compound; functional; density [g/cm³]; energy above competing phases [meV/atom]; cohesive energy [eV/atom]; states at Fermi level [per eV per atom]
NiAs-type TiAs; DFT (PBE); 5.74; 14; 5.04; 0.88